Computed values

At the DFT-HSE06 level, silver hollandite (Mn4AgO8) (remark: the magnetic order is undecided) shows a magnetic moment per atom of 1.00 Bohr magnetons per atom.